DFT results

r2SCAN meta-GGA predicts that Au4Y [I4/m] has a volume per atom of 19.1 Å^3/atom.